First-principles data

When an unsupported (100) thin film of β-phase (C2/m) Ga2O3 with a thickness of 6 cation layers (indexed on a 12.2 × 3.0 × 5.8 Å cell, 2×1 cell, bare, doped with 1 Sn for Ga and 1 N for O per 35 Å² cell, dopants in the second cation layer) is calculated with one-shot HSE06 on r2SCAN+rVV10 orbitals and geometries (remark: not checked against measurements), the solution energy (taking up rutile SnO2 and NH3 and giving off β-Ga2O3 and H2O) is 1.526 eV per Sn.